DFT results

Task: estimate the rev-vdW-DF2 result for the Ga_Si defect 2.1 Å beneath the Sc-terminated (010) surface of ScSi (axes c < a < b) (remark: run without spin, though it may be magnetic).
Answer: vertical position of Ga above the clean surface's outermost atoms -2.08 Å, Ga offset from the lattice site 0.01 Å, shortest Ga–Si distance 2.52 Å, shortest Ga–Sc distance 2.76 Å, partial charge on Ga from Bader analysis -1.16 e and maximum relaxation distance of any host atom 0.03 Å